When InAlPAs (space group Pmm2) (+1% isotropic strain within the (001) plane) is calculated with r²SCAN, the distance from P to its farthest first-shell neighbor is 2.561 Å and the strain perpendicular to the (001) plane is -1.052 %.
When Rb₂PdAsP (space group P2₁/m) (+1.2% isotropic strain within the (001) plane) is calculated with r²SCAN, the distance from P to its farthest first-shell neighbor is 2.404 Å and the strain perpendicular to the (001) plane is -1.262 %.
We ran r²SCAN on Sr2Ru4Si2AsP (space group Amm2) (-1% uniaxial strain along [010]) and found that its distance from P to its farthest first-shell neighbor is 2.304 Å and its average transverse strain is 0.281 %.
When monoclinic WP₂ (+1.5% isotropic strain within the (100) plane) is calculated with r²SCAN, the distance from P to its farthest first-shell neighbor is 2.758 Å and the strain perpendicular to the (100) plane is -0.826 %.
When Ga₃AlPN₃ (space group Pm) (under uniaxial strain of +0.8% in the [100] direction) is calculated with r²SCAN, the distance from P to its farthest first-shell neighbor is 2.282 Å and the average transverse strain is -0.158 %.
When Al₅P₂As₂Sb (space group Imm2) is calculated with r²SCAN, the distance from P to its farthest first-shell neighbor is 2.407 Å.
When Nb₈AsP₇ (space group Cmm2) (-0.8% isotropic strain within the (010) plane) is calculated with r²SCAN, the distance from P to its farthest first-shell neighbor is 2.560 Å and the strain perpendicular to the (010) plane is 0.646 %.
When AlGaNP (space group P1) is calculated with r²SCAN, the distance from P to its farthest first-shell neighbor is 2.357 Å.